Within B2GP-PLYP-D3(BJ)//ωB97X-D3(BJ), dissociative electron attachment to gas-phase CF3CH2CHF2 producing CF3CH2⁻ and CHF2 (parent molecule: 1,1,1,3,3-pentafluoropropane) (remark: not checked against measurements) is found to have a thermochemical threshold energy at 0 K of 2.55 eV.
Within r2SCAN-D4//ωB97X-D3(BJ), the gas-phase dissociative ionization e⁻ + CrO2F → CrO2⁺ + F + 2 e⁻ (remark: not checked against measurements; the double hybrid and the other functionals disagree) is found to have a thermochemical threshold energy at 0 K of 14.88 eV.
Within CCSD(T)//ωB97X-D3(BJ), the gas-phase dissociative ionization e⁻ + Si(allyl)F3 → Si(allyl)F2 + F⁺ + 2 e⁻ (remark: not checked against measurements) is found to have a thermochemical threshold energy at 0 K of 24.21 eV.
dissociative electron ionisation of an isolated PH3 molecule giving neutral PH2, H⁺ and 2 outgoing electrons was studied in r2SCAN-D4//ωB97X-D3(BJ) (remark: not checked against measurements), where its thermochemical threshold energy at 0 K equals 16.96 eV.
Within B2GP-PLYP-D3(BJ)//ωB97X-D3(BJ), gas-phase negative ion formation via e⁻ + SnBr2I → SnBr2⁻ + I (remark: not checked against measurements) is found to have a thermochemical threshold energy at 0 K of -0.81 eV.
Within B2GP-PLYP-D3(BJ)//ωB97X-D3(BJ), the gas-phase dissociative ionization e⁻ + W(CO)4(N2) → W(CO)4 + N2⁺ + 2 e⁻ (remark: not checked against measurements) is found to have a thermochemical threshold energy at 0 K of 16.67 eV.
Within PBE0-D3(BJ)//ωB97X-D3(BJ), the gas-phase dissociative electron attachment e⁻ + GeMeF2 → GeMeF⁻ + F (remark: not checked against measurements) is found to have a thermochemical threshold energy at 0 K of 3.16 eV.
Within r2SCAN-D4//ωB97X-D3(BJ), the gas-phase dissociative electron attachment e⁻ + W(CF3)F5 → WF5 + CF3⁻ (remark: not checked against measurements) is found to have a thermochemical threshold energy at 0 K of 0.47 eV.